DFT results

When the defect formed when N substituted on the Al site rearranges in CaAl4 (I4/mmm) (initial position: Al(4d)) is calculated with DFT (PBEsol) (remark: not checked against measurements; a host atom left its site as it relaxed), the defect formation energy relative to the lowest-energy N site at the Al-rich limit where a native defect becomes spontaneous is 0.48 eV, the defect formation energy relative to the lowest-energy N site at the Ca-rich limit where a native defect becomes spontaneous is 0.00 eV and the formation energy above that of the most favorable N site, for chemical potentials at the middle of their allowed range is 0.22 eV.